Calculated properties

Calculations on Ge3SnO8 (Pmmm) with r2SCAN+rVV10 yield a calculated min. direct gap of 2.011 eV.